Ag3Au2(122) surface (P-1, triclinic)
functional: r²SCAN
surface energy per unit area: 0.91 J m-2

Pt3Au2(01-18) surface (R-3m, rhombohedral)
functional: r²SCAN
remark: perhaps lowered by a distortion
surface energy per unit area: 1.33 J m-2

KLi2As(101) surface (Pmmn, orthorhombic)
functional: r2SCAN+rVV10
surface energy per unit area: 0.49 J m-2

Zr3GeO8(112) surface (I-42m, tetragonal)
functional: r2SCAN+rVV10
surface energy per unit area: 1.75 J m-2

Ca2NiRh4B4 (Fmmm), (010) surface, no spin
functional: r²SCAN
surface energy per unit area: 1.65 J m-2

NbO2 (P21/c), (010) surface
functional: r2SCAN+rVV10
surface energy per unit area: 1.44 J m-2

ScMn6Sn6(10-13) surface (P6/mmm, hexagonal)
functional: r²SCAN
remark: perhaps lowered by a distortion
surface energy per unit area: 1.03 J m-2

Si3C(101) surface (P-4m2, tetragonal)
functional: r²SCAN
surface energy per unit area: 0.76 J m-2